## alpha-manganese(II,III) oxide
r²SCAN+U+rVV10 results
largest altermagnetic splitting: 0.20 eV
mean altermagnetic splitting: 0.039 eV
lead of the best altermagnetic order over the best other: 4.1 meV per magnetic atom

## intermetallic Fe2NiPd (#119)
r2SCAN meta-GGA results
density: 9.15 g/cm³
energy above competing phases: 79 meV/atom
cohesive energy: 4.56 eV/atom
states at Fermi level: 0.92 per eV per atom